DFT results

- 1T-hafnium ditelluride, La_Hf defect, 1-in-9 replacement: BEEF-vdW density of states within about 0.4 eV of the Fermi level 0.234 states/eV per atom
- orthorhombic Cu2InSn (Pmc21, #26): DFT (LDA) density of states within about 0.4 eV of the Fermi level 0.333 states/eV per atom